First-principles data

Formula	System	Theory	Remark	Arrhenius activation energy of molecular desorption (250 °C) [eV]	Log10 of the rate constant of molecular desorption in s⁻¹ (150 °C)	Log10 of the rate constant of molecular desorption in s⁻¹ (250 °C)	Log10 of the rate constant of molecular desorption in s⁻¹ (350 °C)	Log10 of the rate constant of molecular desorption in s⁻¹ (450 °C)
amorphous SiO$_{2}$ with 4.1 OH/nm²	MoCl5 adsorbed, surface cell area 1.45 nm²	transition-state theory on optB88-vdW//r2SCAN+rVV10	not checked against measurements; one patch of a glass that a learned potential made; the slab has a lower form	1.09	4.8	7.4	9.0	10.2